Compound	System	Theory	Ionization potential [eV]
PbSe (lead selenide)	(001) surface slab, roughly 9 Å in thickness, outermost Pb sites occupied by Mg	HSE06@PBE	5.29